Computed values

With r2SCAN meta-GGA, we obtain for tetragonal intermetallic Pt4CoCuAl6 (No. 139) (-0.5% biaxial strain in the (001) plane) a calculated band gap of 0.0 eV.